Calculated properties

Compound & Symmetry & Case & Theory & Remark & Result \\
\hline
sp²-hybridized amorphous BN & - & reaction B-N + H2 → B-H + H-N of one molecule with one B-N bond, single 1.48 Å bond picked for low TS energy, attacked B 3-fold coordinated by N, leaving N 3-fold coordinated by B with its other bonds at 102° and 143° to this one & rev-vdW-DF2 on r2SCAN+rVV10 geometries & not checked against measurements; the glass is a bond-switching model & relative energy ΔE of the reactant complex (free gas + empty glass = 0) -0.19 eV \\
Ta(NMe2)5 adsorbed on bare W(110) & - & associative (non-dissociative) adsorption at 0.88 nm⁻² & r2SCAN+rVV10 & this method missed its lab check; partly dissociated, with a bond stretched by over 18%; at best metastable, as a reacted form is lower in r2SCAN+rVV10 & adsorption energy, defined as E(adsorbate/surface) − E(surface) − E(free adsorbate) -2.65 eV \\
gaseous CF3C≡CH & - & name: 3,3,3-trifluoropropyne & binary-encounter-Bethe (BEB) theory on Hartree-Fock orbitals with an ωB97M-V threshold & not checked against measurements & incident electron energy at maximum ionization cross section 103 eV \\
aqueous-phase conversion of [YCl2(H2O)6]⁺ to [YCl2(OH)(H2O)4] with release of H2O and H⁺ & - & - & LC-ωPBE-D3(BJ)/SMD//B3LYP-D4 with no outer waters and a literature proton hydration energy & the same calculation in ωB97M-V/SMD missed its lab check; the method's mean absolute error on like measurements is 4.1 log units & pKa (25 °C) 10.0 \\
SiH2I2 adsorbed on a freestanding MoS2 monolayer with one S vacancy per 16 top-layer S sites & - & associative (non-dissociative) adsorption at 0.72 nm⁻² & RPBE-D3//r2SCAN+rVV10 & not checked against measurements & adsorption energy, defined as E(adsorbate/surface) − E(surface) − E(free adsorbate) -0.61 eV \\
Ge–Cl bond cleavage in Ge(OH)3-Cl by HF in aqueous solution & - & extra explicit waters: 3, etchant: 1 M, mechanism: associative & DLPNO-CCSD(T)/CBS//B3LYP-D4 plus ωB97M-V/SMD solvation & this method missed its lab check; the change with temperature is unreliable & log10 of the pseudo-first-order Eyring rate constant per bond in s⁻¹ at 80 °C and 1 mol/L etchant 4.5 \\
the gas-phase dissociation MoO(NH2)2⁺ → Mo(NH2)2⁺ + O & - & - & ωB97M-V//ωB97X-D3(BJ) & not checked against measurements & energy change on dissociation at 0 K 6.23 eV \\
N dopant on the O site at the 180° (010) domain wall in orthorhombic Pca2_1 HfO2 & - & with the tetragonal pattern kept and the polar layers in register, at -1% biaxial strain across the polar axis, charge -1, defect at (0.25, 0.25, 0.25) of the non-polar parent's cell, 4-fold O site, one defect per 53 Å² of wall, wall moving with oxygen staying in its cation tetrahedron & LDA on r2SCAN+rVV10 geometries & not checked against measurements & clean-wall barrier for an equal wall area 0.128 eV \\
amorphous Si3N4, surface groups: 4.3 NH2/nm² + 4.3 NH/nm² & - & reaction N-H* + WOCl4 → N-WCl4(OH)*, 1.16 nm² periodic slab model & HSE06-D3(BJ)//r2SCAN+rVV10 & r2SCAN+rVV10 missed its lab check on barriers; includes a surface proton's move; its edge-sharing tetrahedra may be unusually reactive; one patch of a glass that a learned potential made; other bonds change too; the slab has a lower form & activation barrier from the adsorbed state 1.30 eV \\
CoSi & P213, no. 198 & free-standing 1.27 nm thick (111) film, Co-terminated upper face with the next Si layer 0.71 Å below the cut, dissimilar lower face, 20 atomic layers, I ∥ [10-1] at 300 K & r²SCAN & not checked against measurements; magnetic here, unlike the bulk, perhaps spuriously; functionals differ widely on its moments & ballistic electrical conductance per unit width with a rigid -0.2 eV shift of the Fermi level 2.41 G₀/nm; ballistic electrical conductance per unit width with a rigid -0.1 eV shift of the Fermi level 1.55 G₀/nm; ballistic electrical conductance per unit width with a rigid +0.1 eV shift of the Fermi level 1.35 G₀/nm; ballistic electrical conductance per unit width with a rigid +0.2 eV shift of the Fermi level 2.99 G₀/nm \\
ZrI4 & C2/c & - & optB88-vdW//rev-vdW-DF2 & not checked against measurements; has imaginary modes & formation energy (from solid Zr and I₂ gas) -1.33 eV atom⁻¹ \\
heavily doped InGaZnO4 (R3m) in which 3.1×10²¹ titanium atoms per cm³ replace 25% of the gallium atoms & - & layered Ga/Zn ordering, periodically repeated neutral impurities, r2SCAN lattice of the pure host crystal, spin-orbit coupling not included & r²SCAN & the same calculation in HSE06 missed its lab check; dopant states pin the Fermi level, so the carrier count is an estimate & calculated change in Eg with doping (host-like valence edge to host-like conduction edge) 0.310 eV \\
hydroxylated β-Ga2O3(010) (5.8 terminal OH/nm², 5.8 bridging OH/nm²) & - & C atom (in C2H6Ga; bonded to 3 H and Ga; one of 2 alike) of the adsorbed product of the step O-H* + GaMe3 → O-GaMe2* + CH4, at a coverage of 0.73/nm² & PBEsol ΔSCF on r2SCAN+rVV10 geometries & its lab check passed, but had no case like this; the product may have lower forms & C 1s core-level binding energy (CLBE, from the surface's pre-adsorption vacuum level, aligned to one measured peak) 288.50 eV \\
amorphous Ta2O5 with 4.7 OH per nm² & - & H2 adsorbed on a full inhibitor layer of butanethiol (bound by BuSH + OH* → C4H9S* + H2O; 3.1 per nm²), 1.27 nm² cell, gas at 10 Pa & transition-state theory on rev-vdW-DF2//r2SCAN+rVV10 & r2SCAN+rVV10 missed its lab check on layers' densities and losses; one patch of a glass that a learned potential made; the slab has a lower form & log10 of the fractional coverage of physisorbed or chemisorbed intact molecules in equilibrium with the gas at 250 °C, not counting reactions -8.9 \\
MoTaN & P4/nmm, no. 129 & - & LAK & not checked against measurements; the lattice has imaginary phonons at 295 K in one or more functionals & Fermi surface area (both spin channels included) 22.8 Å⁻²; Fermi velocity averaged over the Fermi surface 8.22 ×10⁵ m/s; N(EF) 0.227 states/(eV atom) \\
gaseous Si(vinyl)Cl2 & - & name: dichloro(vinyl)silicon & ωB97M-V//ωB97X-D3(BJ) & - & weight of Si-centered 3p orbitals in the relaxed anion's excess-electron orbital 40 %; weight of Si-centered 3s orbitals in the relaxed anion's excess-electron orbital 27 %; weight of Cl-centered 3p orbitals in the relaxed anion's excess-electron orbital 19 %; weight of C-centered 2p orbitals in the relaxed anion's excess-electron orbital 6 %; √⟨r²⟩ of the excess-electron orbital at the anion's equilibrium structure 1.9 Å \\
Si & - & Tc interstitial defect, total magnetic moment 0 μB for q = +1 and 1 μB for q = 0 & DD-r2SCAN & such values missed their lab check & full width at half maximum of the emission band at 0 K for electron capture at charge +1 0.05 eV; emission linewidth at 0 K for hole capture by the 0 charge state 0.05 eV \\
InGaZnO4 & P2/m & Ga on Zn's site, Ga and Zn ordered in rows, charge +1, atom: Ga with 5 O at 1.87 to 2.25 Å, part of the defect & HSE06 ΔSCF on r2SCAN geometries & such values missed their lab check, which had only other elements & Ga 2p core-level shift relative to the perfect crystal 0.64 eV \\
gas-phase dissociative ionization e⁻ + GeMe3(NC4H8) → GeMe2(NC4H8) + CH3⁺ + 2 e⁻ & - & ligand: pyrrolidino & ωB97M-V//ωB97X-D3(BJ) & not checked against measurements & reaction threshold energy from thermochemistry at 0 K 13.05 eV \\
AlMe3 adsorbed on GaAs(100)-(2×2), ending in As-S pairs & - & coverage 0.78 per nm², reacted: split into AlC2H6 (on As and S) and CH3 (on As), 1 Al-C bond opened & ωB97M-V//r2SCAN+rVV10 & not checked against measurements; counts from the monomer, though the vapour can be largely dimers; other products may be lower & reactive adsorption energy E_ads vs. gas-phase adsorbate (more negative = stronger binding) -1.69 eV \\
intermediate in the aqueous cleavage of the Si-O bond of Si(SiH3)3-OH (a cluster model of silicon) by HF & - & 3 further explicit waters, etchant at 1 mol/L, associative path; at this point: adduct & ωB97M-V/SMD//B3LYP-D4 & - & bond order (Wiberg) of the Si–O linkage to the departing fragment 0.46; intrinsic atomic orbital (IAO) charge on the Si center 0.60 e; IAO-derived partial atomic charge on the O being displaced -0.85 e; Wiberg bond order of the new Si–F bond 0.36 \\
Si/Ta(110) (single adatom) & - & - & r2SCAN+rVV10 & not checked against measurements & adatom adsorption energy, E_ads = E(slab+atom) − E(slab) − E(atom) -5.776 eV \\
NaCl-type GaN with Ti on 12.5% of cation sites, compensated by 4.17% cation-site vacancies & - & unstressed, disorder represented by a single Ga40Ti6N48 quasirandom cell & DFT-LDA & the same calculation in r2SCAN+rVV10 missed its lab check & ΔE vs. wurtzite (B4) 602.2 meV per formula unit \\
α-Al2O3 & - & Cu interstitial defect, charge +3, spin 1, about S6 symmetry, nucleus: Al with 6 O at 1.81 to 2.12 Å, 3.73 Å from the atom with the most spin, mean of 6 alike & PBEsol on HSE06 geometries & the isotropic part lacks core polarization & a_iso(²⁷Al) 0.54 MHz; ²⁷Al anisotropic hyperfine constant b (A∥ = a + 2b) 0.58 MHz \\